{"compound": "LaAuAl", "space_group": "No. 62", "system": "r²SCAN geometry, b < c < a setting", "method": "r2SCAN + Boltzmann transport with a constant relaxation time", "remark": "this method missed its lab check on Hall coefficients for a constant mean free path", "ordinary low-field Hall coefficient R_H for B ∥ a at 295 K (negative for electrons) [×10⁻¹⁰ m³/C]": 3.60, "ordinary Hall coefficient R_0 at 295 K in a weak field parallel to b (negative for electron-like carriers) [×10⁻¹⁰ m³/C]": -3.19, "low-field ordinary R_H (295 K, H ∥ c) [×10⁻¹⁰ m³/C]": 2.07, "direction-averaged ordinary low-field Hall coefficient R_H at 295 K (negative for electrons) [×10⁻¹⁰ m³/C]": 0.826}